DFT results

At the ωB97M-V//ωB97X-D3(BJ) level, the gas-phase reaction Mo(CO)5 + SiH3NHSiH3 → MoH(N(SiH3)2)(CO)5 (second reactant: a molecular model of an imide bridge; surface modeled: silicon nitride) (remark: not checked against measurements; the product's new H bridges the metal and a ligand's carbon) shows a reaction enthalpy at 298 K of 40.9 kJ/mol, a Gibbs energy of reaction at 100 °C and 1 bar of 111.4 kJ/mol, a Gibbs energy of reaction at 200 °C and 1 bar of 130.0 kJ/mol, a Gibbs energy of reaction at 300 °C and 1 bar of 148.2 kJ/mol and a Gibbs energy of reaction at 400 °C and 1 bar of 166.2 kJ/mol.
According to CCSD(T)//PBE0-D3(BJ), the gas-phase reaction Al(C2H5)2(EtCp) → Al(C2H5)(EtCp) + C2H5 (remark: not checked against measurements) has a reaction enthalpy at 298 K of 300.9 kJ/mol.
According to r2SCAN-D4//PBE0-D3(BJ), the gas-phase reaction Hf(vinyl)(OMe)3 → HfH(OMe)3 + C2H2 (remark: not checked against measurements) has a reaction enthalpy at 298 K of 189.6 kJ/mol.
At the PBE0-D3(BJ)//ωB97X-D3(BJ) level, gas-phase ligand exchange between NiCl$_2$ and Si$_2$H$_6$ to form NiHCl and SiH$_3$SiH$_2$Cl (remark: not checked against measurements) shows a reaction enthalpy at 298 K of 59.9 kJ/mol.
According to ωB97M-V//PBE0-D3(BJ), the gas-phase reaction SiH2(NHtBu)2 + HF → SiH2F(NHtBu) + tBuNH2 (remark: not checked against measurements) has a reaction enthalpy at 298 K of -86.6 kJ/mol, a Gibbs energy of reaction at 298 K and 1 bar of -99 kJ/mol, a Gibbs energy of reaction at 500 K and 1 bar of -108 kJ/mol and a Gibbs energy of reaction at 700 K and 1 bar of -117 kJ/mol.
At the RPBE//PBE0-D3(BJ) level, the gas-phase reaction BH2OCH(CH2N(CH3)2)(CH3) → BH2OCH(CH2NCH3)(CH3) + CH3 (remark: not checked against measurements) shows a reaction enthalpy at 298 K of 213.6 kJ/mol.
At the PBE0-D3(BJ) level, the gas-phase reaction PH2(OEt) → PH + EtOH (remark: not checked against measurements) shows a reaction enthalpy at 298 K of 215.6 kJ/mol and a reaction entropy at 298 K and 1 bar of 154 J/(mol K).
According to r2SCAN-D4//PBE0-D3(BJ), the gas-phase reaction GaH2(NEtMe) → GaH2(NHMe) + C2H4 (remark: not checked against measurements) has a reaction enthalpy at 298 K of 83.1 kJ/mol.
At the PW6B95-D3(BJ)//ωB97X-D3(BJ) level, gas-phase ligand exchange between Ga(CH$_3$)$_3$ and BH$_3$ to form GaH(CH$_3$)$_2$ and BH$_2$CH$_3$ (remark: not checked against measurements) shows a reaction enthalpy at 298 K of -25.6 kJ/mol.
At the rev-vdW-DF2//PBE0-D3(BJ) level, the gas-phase reaction Pt(MeCp)(CH3)3 → Pt(CH3)3 + MeCp (remark: not checked against measurements) shows a reaction enthalpy at 298 K of 278.3 kJ/mol.
At the ωB97M(2)//PBE0-D3(BJ) level, the gas-phase reaction CH3C(O)CHCCH2 → CH2CCHCO + CH3 (remark: not checked against measurements) shows a reaction enthalpy at 298 K of 363.0 kJ/mol.
According to r2SCAN-D4//PBE0-D3(BJ), the gas-phase reaction TiCp(NMe2)3 + NH3 → TiCp(NH2)(NMe2)2 + HNMe2 (remark: not checked against measurements) has a reaction enthalpy at 298 K of 2.8 kJ/mol.